Simulation summary

formula & case & method & remark & result \\
\hline
a free-standing (-111) film of 5 cation layers cut from monoclinic (P21/c) ZrO2 & at -3% biaxial strain, bare & one-shot HSE06 on r²SCAN+rVV10 orbitals and geometries & not checked against measurements; the k-mesh can miss a band edge & electron affinity (from the bulk band edge, mean of both faces) 2.71 eV \\
free-standing (011) slab of antipolar orthorhombic (Pbca) HfO₂ with 5 cation layers & indices in the a, b, c = 10.0, 5.2, 5.0 Å setting, adsorbate-free & one-shot HSE06 on r²SCAN+rVV10 orbitals and geometries & not checked against measurements; it may have no barrier to the lower form; only metastable; the k-mesh can miss a band edge & electron affinity (from the bulk band edge, mean of both faces) 1.69 eV \\
freestanding (111)-oriented Hf₀.₅Zr₀.₅O₂ thin film 5 cation layers thick, cut from the ferroelectric orthorhombic Pca2_1 phase & polar axis c, Hf and Zr in alternate planes, with 1 × (O replaced by N on the positive face and H⁺ added on the negative face) per 45 Å² cell & one-shot HSE06 on r²SCAN+rVV10 orbitals and geometries & not checked against measurements; sensitive to the arrangement of H; the k-mesh can miss a band edge & electron affinity (from the bulk band edge, polarization's positive face) 2.10 eV; electron affinity (from the bulk band edge, polarization's negative face) 1.39 eV \\